{"compound": "wet-etch step in which HF in water breaks the Si-O bond of the SiO₂ cluster model Si(OH)₃-OSi(OH)₃", "system": "6 further explicit waters, etchant at 1 mol/L, associative path", "method": "LC-ωPBE-D3(BJ)/SMD//B3LYP-D4", "remark": "this method missed its lab check", "ΔG_PC relative to isolated reactants (T = 25 °C) [kJ/mol]": 5.8}
{"compound": "the aqueous cleavage of the Si-Si bond of SiF3-SiF3 (a cluster model of silicon) by HF2⁻", "system": "3 further explicit waters, etchant at 1 mol/L, associative path", "method": "PBE0-D3(BJ)/SMD//B3LYP-D4", "remark": "this method missed its lab check", "ΔG_PC relative to isolated reactants (T = 25 °C) [kJ/mol]": -162.4}
{"compound": "B–O bond scission by HF(aq) in the BF₂-OSi(OH)₃ cluster model of borosilicate glass", "system": "3 further explicit waters, etchant at 1 mol/L, associative path", "method": "ωB97M-V/C-PCM//B3LYP-D4", "remark": "this method missed its lab check", "ΔG_PC relative to isolated reactants (T = 25 °C) [kJ/mol]": -36.7}
{"compound": "aqueous cleavage of the Si-O bond of Si(OH)₂-O in the ring Si(OH)₂O(SiH₂O)₂ (a cluster model of strained SiO₂) by H₃PO₄ with H₃O⁺", "system": "3 further explicit waters, etchant at 1 mol/L, its parts already together, associative path", "method": "r²SCAN-D4/SMD//B3LYP-D4", "remark": "this method missed its lab check", "ΔG_PC relative to isolated reactants (T = 25 °C) [kJ/mol]": 10.4}
{"compound": "wet-etch step in which HF in water breaks the Sn-O bond of the SnO₂ cluster model Sn(OH)₃-OSn(OH)₃", "system": "1 further explicit water, etchant at 1 mol/L, a path on which the metal first binds the new group", "method": "ωB97M-V/C-PCM//B3LYP-D4", "remark": "this method missed its lab check; includes the metal's uptake of water; the metal may hold too few waters; forms with a further bridge, which can be much lower, were left out", "ΔG_PC relative to isolated reactants (T = 25 °C) [kJ/mol]": -28.2}
{"compound": "NH₃-mediated Si–O bond cleavage of Si(OH)₃-OH in water", "system": "3 further explicit waters, etchant at 1 mol/L, associative path", "method": "ωB97M-V/C-PCM//B3LYP-D4", "remark": "this method missed its lab check", "ΔG_PC relative to isolated reactants (T = 25 °C) [kJ/mol]": 85.1}
{"compound": "H₃PO₄-assisted Si-O hydrolysis step in aqueous etching of SiO₂ (modeled by the SiF₃-OSi(OH)F₂ cluster)", "system": "3 further explicit waters, etchant at 1 mol/L, associative path", "method": "LC-ωPBE-D3(BJ)/SMD//B3LYP-D4", "remark": "this method missed its lab check", "ΔG_PC relative to isolated reactants (T = 25 °C) [kJ/mol]": 14.8}